| Compound | Space group | System | Functional | Remark | Conductivity effective mass m*$_a$ (300 K) [m0] | c-axis conductivity mass at room temperature [m0] |
|---|---|---|---|---|---|---|
| 1T-HfS$_2$ | P$\bar{3}$m1 | electron carriers | PBEsol on HSE06 bands | The power factor isn't converged with the carriers' mesh of wavevectors | 0.47 | 2.9 |
| chalcopyrite SnCdP$_2$ | - | electron carriers | PBEsol on HSE06 bands | - | 0.10 | 0.091 |